| Compound | Symmetry | Case | Method | Remark | Result |
|---|---|---|---|---|---|
| Zr8Al4C11 | P63/mmc | - | r²SCAN | - | net magnetization 0.00 μ_B/atom |
| tetragonal LiInO2 | - | - | r²SCAN | - | formation energy -1.95 eV per atom |
| AgCu2PSe4 | I-42m | - | HSE | - | theoretical VBM–CBM gap 1.26 eV |
| InGaF6 | Pbcn | - | r²SCAN | - | net magnetization 0.00 μ_B/atom |
| CaVO2 | R-3m | - | Boltzmann equation in r2SCAN+U | without scattering by spins | ratio of κph along the most conductive direction to that along the least conductive (300 K, Boltzmann equation, r²SCAN+U) 1.23; minimum over directions of the lattice thermal conductivity κl at 300 K from Boltzmann transport using r2SCAN with a Hubbard U correction 26.99 W m-1 K-1; κl,avg at T = 300 K from r²SCAN+U 31.05 W m-1 K-1 |
| Rb2Sn2O3 | I213 | - | evGW0 from r2SCAN | - | minimum vertical QP gap in eigenvalue-only self-consistent GW with fixed W (evGW0) 3.08 eV |
| SrBeSi | P63/mmc | - | r2SCAN, quasi-harmonic to first order | - | r²SCAN orientation-averaged coefficient of linear thermal expansion at 300 K 11.6 ×10⁻⁶ K⁻¹; mean linear CTE (300–1000 K, r2SCAN) 12.8 ×10⁻⁶ K⁻¹; r2SCAN Grüneisen parameter γ at 300 K 1.21; isochoric temperature derivative of pressure at 300 K from r2SCAN 2.00 MPa/K |
| MnFe2GeN | I4/mcm | - | r²SCAN | - | shear elastic modulus 73 GPa; Young's modulus (Y) 184 GPa |
| Pb3MoO6 | C2/c | - | HSE | - | mean atomic volume 18.4 Å³ per atom |
| BaZrS3 | P63/mmc | (10-11) surface | r2SCAN+U | perhaps lowered by a distortion | surface energy per unit area 0.57 J m-2 |
| PaC | Fm-3m | - | r2SCAN+rVV10 | - | formation energy -0.58 eV per atom |
| KSe3 | C2 | - | HSE | - | theoretical smallest direct gap 1.21 eV; theoretical band gap in the presence of spin-orbit coupling 1.13 eV |